{"compound": "Mg2AlGa3O8", "space_group": "Cm", "method": "EV93", "mean electronic relative permittivity": 3.449, "long-wavelength refractive index (mean over directions)": 1.857}
{"compound": "Mn2GeI6", "space_group": "P-31m", "system": "sheet, 2 layers thick", "method": "DFT-LDA", "remark": "not the ground state", "largest spin moment on one atom [μB]": 4.286}
{"compound": "V5Mo", "space_group": "Cmmm", "system": "(100) surface, 8.5 Å film", "method": "DFT (PBEsol)", "work function [eV]": 4.8}
{"compound": "rhombohedral LaGaO3", "space_group": "R-3c", "system": "Eu substitutional on La, substitution level 1/8", "expt.": "undoped LaGaO3 (orthorhombic perovskite, Pnma): band gap = 4.4 eV", "method": "MGGAC", "calculated widest gap near the Fermi level [eV]": 3.188, "calculated gap between filled and empty levels [eV]": 0.500}
{"compound": "Si8C7Ge", "space_group": "Pmm2", "system": "neutral C vacancy (site 5 of 5), 64-atom supercell", "method": "r2SCAN+SOC", "density of states within about 0.4 eV of the Fermi level [states/eV per atom]": 0.085}
{"compound": "HfNb4MoN6", "space_group": "R3", "system": "C substitutional on N (site 1 of 2), dopant: C, 8.33%", "method": "DFT-LDA", "density of states within about 0.4 eV of the Fermi level [states/eV per atom]": 0.265}
{"compound": "InFeIr2O7", "space_group": "Imma", "method": "DFT (PBEsol)", "remark": "not the ground state", "density of states within about 0.4 eV of the Fermi level [states/eV per atom]": 0.661, "spin polarisation near the Fermi level [%]": -6.77, "highest zone-centre vibration of the computed cell [cm⁻¹]": 786.8, "largest spin moment on one atom [μB]": 3.529, "energy of mixing from In2Ir2O7 and Fe2Ir2O7 in the Fd-3m structure [meV/atom]": -9.584}
{"compound": "gamma-H4NI", "system": "S substitutional on I, substitution level 1/8", "method": "DD-r2SCANH", "calculated gap between filled and empty levels [eV]": 3.772, "net spin moment of the cell [μB]": 1, "largest spin moment on one atom [μB]": 0.512}
{"compound": "CaS2C2O6F6", "space_group": "R-3", "system": "sheet, 2 layers thick", "method": "r2SCAN+D4", "calculated band gap [eV]": 7.4}
{"compound": "Nb2AsP", "space_group": "C2", "system": "Hf substitutional on Nb (site 5 of 5), substitution level 1/16", "method": "r2SCAN meta-GGA", "remark": "doubtful", "substitution energy [eV]": -0.2}
{"compound": "Zr2Ta2Rh(101) surface", "space_group": "I4/mmm", "system": "film thickness 6.5 Å", "method": "DFT (PBEsol)", "work function [eV]": 3.2}
{"compound": "NiCu2Al(100) surface", "space_group": "I-4m2", "system": "film thickness 9.1 Å", "method": "MACE-MPA-0 (machine-learned potential)", "surface energy [J/m²]": 1.7}
{"compound": "NaCl-type ScSe", "system": "C substitutional on Se, substitution level 1/16", "method": "r2SCAN+SOC", "substitution energy [eV]": 1.1}
{"compound": "KTaO3", "space_group": "Pm-3m", "system": "S substitutional on O, substitution level 1/24", "method": "HSE06 hybrid DFT", "remark": "doubtful: it includes the strain energy of another functional's geometry", "substitution energy [eV]": 4.6}
{"compound": "Zr3TiNb2Sn2Pb", "space_group": "Amm2", "method": "DFT (PBEsol)", "volume [Å³ per atom]": 21}
{"compound": "TiCoPtGa", "space_group": "R3m", "system": "neutral Co vacancy, 32-atom supercell", "method": "PBEsol+DMFT", "largest lasting moment of a d shell in the paramagnet [μB]": 1.293, "largest instantaneous moment of a d shell [μB]": 1.685}